Calculated properties

Calculations on the (11-20) surface of AlB2-type VB2 [P6/mmm] (4.5 Å film) with DFT (r2SCAN) yield a density of states within about 0.2 eV of the Fermi level of 0.476 states/eV per atom. Calculations on Fe replacing Mo (FeMo) in ordered W0.5Mo0.5SeTe [P-6m2] (1 of 4 replaced) with rev-vdW-DF2 yield a net spin moment of the cell of 2.001 μB and a largest spin moment on one atom of 2.017 μB. Calculations on Ge substituting for N (site 1 of 2) in Sc2InN3 [Immm] (1 in 15) with DFT (r2SCAN) yield a calculated widest gap near the Fermi level of 0.228 eV and a calculated gap between filled and empty levels of 0.077 eV. Calculations on Mo replacing Nb (MoNb) (next to 6 N) in C1 N2 Nb2 Ta1 [P3m1] (1 of 8 replaced) with DFT (LDA) (remark: doubtful: it includes the strain energy of another functional's geometry) yield a substitution energy of 0.90 eV. With SCAN, we obtain for ordered Ba2Zr0.5Ti0.5SnO6 [I4/mmm] (remark: doubtful: it includes the strain energy of another functional's geometry) a formation energy of -3.07 eV/atom. Calculations on the (110) surface of Hf2CN [P4/mmm] (9.1 Å film) with AM05 yield a density of states within about 0.2 eV of the Fermi level of 0.183 states/eV per atom. With DFT-PBE, we obtain for the (100) facet of Ag1 Ca1 [Cmcm] (slab thickness = 8.2 Å) a surface energy of 0.66 J/m2. With PET-OMAD-S (machine-learned potential), we obtain for the (10-10) surface of Na2MgSn [P63/mmc] (4.3 Å film) a surface energy of 0.53 J/m2.